First-principles data

We ran BEEF-vdW on rescaled rev-vdW-DF2 geometries on subsurface interstitial H under the Mo/Si-terminated tetragonal MoSi2(110) surface (the most weakly bound atom of an adsorbed layer of 9.3 H atoms/nm² (5 per cell), with the others left on the surface, most stable site up to 2.15 Å deep) (remark: the same calculation in rev-vdW-DF2 missed its lab check on pure metals; reference state: metastable, as a structure with two adatoms bonded lies lower) and found that its E_rel with respect to H_ads is 1.12 eV.